{"compound": "Br_Se defect in a free-standing 2H-WSe2 monolayer", "method": "rev-vdW-DF2", "remark": "not checked against measurements", "neutral formation energy referenced to solid Br and solid Se [eV]": 1.80}
{"compound": "Ag_Pd point defect in a free-standing Cairo-pentagonal PdSe2 monolayer", "method": "rev-vdW-DF2", "remark": "a lower bound, as the guest's own compounds aren't counted; not checked against measurements", "formation energy of the neutral defect under Se-rich conditions, with μ_Ag referenced to fcc Ag [eV]": 0.77, "formation energy of the neutral defect under Pd-rich conditions, with μ_Ag referenced to fcc Ag [eV]": 1.15}
{"compound": "in-plane Cl_S + V_S pair in a suspended 2H-WS2 monolayer", "method": "rev-vdW-DF2", "remark": "not checked against measurements", "formation energy of the neutral defect, referenced to Cl2 gas and α-S [eV]": 3.98}
{"compound": "Ru on Mo's site in free-standing monolayer 2H-MoSe2", "method": "rev-vdW-DF2", "remark": "a lower bound, as the guest's own compounds aren't counted; not checked against measurements", "Mo-rich formation energy for charge state q = 0, with ruthenium supplied from its hcp metal [eV]": 2.26, "Se-rich formation energy for charge state q = 0, with ruthenium supplied from its hcp metal [eV]": 0.41}
{"compound": "Re_Mo in free-standing monolayer Janus 2H-MoSSe", "method": "rev-vdW-DF2", "remark": "not checked against measurements", "formation energy of the neutral defect relative to bulk hcp Re and bulk bcc Mo [eV]": 1.86}
{"compound": "Fe_Mo defect in a free-standing 2H-MoTe2 monolayer", "method": "HSE06", "remark": "a hybrid suits the metal reservoir poorly; a lower bound, as the guest's own compounds aren't counted; not checked against measurements", "defect formation energy in the neutral charge state, Mo-rich limit, bulk bcc Fe as the Fe reservoir [eV]": 2.19, "defect formation energy in the neutral charge state, Te-rich limit, bulk bcc Fe as the Fe reservoir [eV]": 1.19}
{"compound": "Cu adatom on freestanding monolayer 1T-HfS2", "method": "rev-vdW-DF2", "remark": "depends on the cell's size; not checked against measurements", "formation energy for charge state q = 0, with μ_Cu from face-centered cubic Cu [eV]": 1.01}
{"compound": "Sb_In in free-standing monolayer InSe", "method": "rev-vdW-DF2", "remark": "its spin or shape changed in this method; a lower bound, as the guest's own compounds aren't counted; not checked against measurements", "formation energy of the neutral defect (In-rich, Sb from solid Sb) [eV]": 1.73, "formation energy of the neutral defect (Se-rich, Sb from solid Sb) [eV]": 0.85}